First-principles data

tetragonal Ag5 Mg2 Sn1 (P4/mmm) | r2SCAN+rVV10 | mean surface energy of the equilibrium shape: 1.035 J/m² | flatness of the equilibrium shape: 1.09 | elongation of the equilibrium shape: 1 | sphericity of the equilibrium shape: 0.94 | formation energy of a 5 nm particle: 0.042 eV per atom
DyBiSe3 (Pnma) | r2SCAN+rVV10 | mean surface energy of the equilibrium shape: 0.49 J/m² | share of the equilibrium shape on its main form of face: 37 % | flatness of the equilibrium shape: 1.06 | elongation of the equilibrium shape: 1.49 | sphericity of the equilibrium shape: 0.88 | formation energy of a 5 nm particle: -1.156 eV per atom
tetragonal ordered ZnSe0.5S0.5 (P-4m2) | PBEsol | mean surface energy of the equilibrium shape: 0.453 J/m² | share of the equilibrium shape on its main form of face: 67 % | flatness of the equilibrium shape: 1.01 | elongation of the equilibrium shape: 1 | sphericity of the equilibrium shape: 0.90 | formation energy of a 5 nm particle: -0.659 eV per atom
monoclinic B2 Ni5 Zr1 (P21/m) | r2SCAN | mean surface energy of the equilibrium shape: 2.268 J/m² | share of the equilibrium shape on its main form of face: 17 % | flatness of the equilibrium shape: 1.04 | elongation of the equilibrium shape: 1.04 | sphericity of the equilibrium shape: 0.97 | formation energy of a 5 nm particle: -0.192 eV per atom
Sc3GeSe2 (Fddd) | r2SCAN+rVV10 | mean surface energy of the equilibrium shape: 0.827 J/m² | share of the equilibrium shape on its main form of face: 67 % | flatness of the equilibrium shape: 1 | elongation of the equilibrium shape: 1 | formation energy of a 5 nm particle: -1.470 eV per atom
thortveitite-type In2Ge2O7 | r2SCAN | mean surface energy of the equilibrium shape: 1.08 J/m² | share of the equilibrium shape on its main form of face: 38 % | flatness of the equilibrium shape: 1.28 | elongation of the equilibrium shape: 1.069 | sphericity of the equilibrium shape: 0.91 | formation energy of a 5 nm particle: -1.722 eV per atom
MgHf3N4 (I4/mmm) | r2SCAN | mean surface energy of the equilibrium shape: 1.64 J/m² | flatness of the equilibrium shape: 1.05 | elongation of the equilibrium shape: 1 | sphericity of the equilibrium shape: 0.82 | formation energy of a 5 nm particle: -1.641 eV per atom
orthorhombic As1 Sc4 Te3 (Cmmm) | PBEsol | mean surface energy of the equilibrium shape: 0.484 J/m² | share of the equilibrium shape on its main form of face: 69 % | flatness of the equilibrium shape: 1.02 | elongation of the equilibrium shape: 1.09 | sphericity of the equilibrium shape: 0.81 | formation energy of a 5 nm particle: -1.167 eV per atom
tetragonal In1 Ta3 (P4/nmm) | r2SCAN+rVV10 | mean surface energy of the equilibrium shape: 1.16 J/m² | share of the equilibrium shape on its main form of face: 65 % | flatness of the equilibrium shape: 3.43 | elongation of the equilibrium shape: 1 | sphericity of the equilibrium shape: 0.71 | formation energy of a 5 nm particle: 0.317 eV per atom
rhombohedral Bi2Te3 (R-3m) | rev-vdW-DF2 | mean surface energy of the equilibrium shape: 0.31 J/m² | share of the equilibrium shape on its main form of face: 46 % | flatness of the equilibrium shape: 2.37 | elongation of the equilibrium shape: 1 | sphericity of the equilibrium shape: 0.82 | formation energy of a 5 nm particle: -0.124 eV per atom
orthorhombic Fe1 Sc1 Si1 (Pnma) | PBEsol | mean surface energy of the equilibrium shape: 1.926 J/m² | share of the equilibrium shape on its main form of face: 40 % | flatness of the equilibrium shape: 1.03 | elongation of the equilibrium shape: 1.25 | sphericity of the equilibrium shape: 0.92 | formation energy of a 5 nm particle: -0.526 eV per atom
Rh2TaGa (Fm-3m) | r2SCAN | mean surface energy of the equilibrium shape: 1.60 J/m² | flatness of the equilibrium shape: 1 | elongation of the equilibrium shape: 1 | sphericity of the equilibrium shape: 0.96 | formation energy of a 5 nm particle: -0.405 eV per atom
orthorhombic Ca4 Cu3 Pd1 (Pmm2) | LDA | mean surface energy of the equilibrium shape: 0.78 J/m² | share of the equilibrium shape on its main form of face: 43 % | flatness of the equilibrium shape: 1.39 | elongation of the equilibrium shape: 1.04 | sphericity of the equilibrium shape: 0.89 | formation energy of a 5 nm particle: -0.133 eV per atom
tetragonal ordered Sn0.75Ge0.25 (P-4m2), face: (1 0 3) | r2SCAN+rVV10 | mean surface energy of the equilibrium shape: 0.82 J/m² | share of the equilibrium shape on its main form of face: 22 % | flatness of the equilibrium shape: 1 | elongation of the equilibrium shape: 1 | sphericity of the equilibrium shape: 0.98 | formation energy of a 5 nm particle: 0.237 eV per atom
monoclinic Hf1 N5 Y4 (C2/m) | r2SCAN | mean surface energy of the equilibrium shape: 1.227 J/m² | share of the equilibrium shape on its main form of face: 67 % | flatness of the equilibrium shape: 1 | elongation of the equilibrium shape: 1.02 | sphericity of the equilibrium shape: 0.81 | formation energy of a 5 nm particle: -1.819 eV per atom
hexagonal Ag4 Eu1 Ga1 (P-6m2) | r2SCAN | mean surface energy of the equilibrium shape: 0.892 J/m² | share of the equilibrium shape on its main form of face: 33 % | flatness of the equilibrium shape: 1 | elongation of the equilibrium shape: 1.06 | sphericity of the equilibrium shape: 0.97 | formation energy of a 5 nm particle: -0.063 eV per atom